DFT results

Neutral C at an interstitial site (C_i) in skutterudite LaPt4Ge12 (pure-element reservoirs, 34-atom supercell) was studied in HSE06 (remark: doubtful: it includes the strain energy of another functional's geometry), where its formation energy E_f equals 2.4 eV. Within HSE06, the (100) face of Fe2Pd8Al (C2/m) (6.6 Å slab) (remark: doubtful: it includes the strain energy of another functional's geometry) is found to have a γ_surf of 1.6 J/m^2. ReCoSi (P-62m) was studied in LAK, where its average DOS within approximately ±0.4 eV of the Fermi level equals 0.632 states/eV per atom. Within HISS, the (010) face of AgInTiS3 (Cmcm) (15.1 Å slab) is found to have a calculated bandgap of 0.6 eV.